Calculated properties

We ran r2SCAN+rVV10 on a threefold-coordinated Si atom (O_3≡Si•) near the interface of SiO$_{2}$ on polar 4H-SiC faces (4.6 Å into the amorphous SiO2 from interface 1, the Si face, (0001), of 4H-SiC against SiO2, total charge 0, reaction: Si• + H2O → Si-OH + H) (remark: one path at one site in one model; a higher saddle may be missing; more than one step, with one saddle converged; not checked against measurements) and found that its forward activation energy is 0.58 eV and its reverse barrier is 1.07 eV.
We ran r2SCAN on oxygen vacancy near the a-SiO$_{2}$/a-InGaZnO$_{4}$ interface (6.4 Å into the amorphous InGaZnO4 from interface 1, total charge 0, reaction: the O vacancy + H2 → 2 H on its cations) (remark: one path at one site in one model; may include a change elsewhere in the stack; the reactants have a lower arrangement; not checked against measurements) and found that its forward activation energy is 0.09 eV and its ΔE = E$_{final}$ − E$_{initial}$ is -1.16 eV.
We ran HSE06 on threefold-coordinated Si atom bonded to two Si and one O, close to the SiO$_{2}$/Si(001) interface (1.2 Å into the Si from interface 1, total charge 0, reaction: Si• + H2O → Si-OH + H) (remark: one path at one site in one model; the released atom ends up bonded, not free; an end point may not be fully relaxed; more than one step, with one saddle converged; the path dips below its start; not checked against measurements) and found that its forward activation energy is 0.59 eV.
When a Si dangling bond (backed by two O and one Si) near the interface of SiO2 on Si0.75Ge0.25(110) strained to Si (1.4 Å into the amorphous SiO2 from interface 1, total charge 0, reaction: Si• + NH3 → Si-NH2 + H) is calculated with LC-ωPBE (remark: one path at one site in one model; the released atom ends up bonded, not free; an end point may not be fully relaxed; more than one step, with one saddle converged; not checked against measurements), the forward activation energy is 0.20 eV.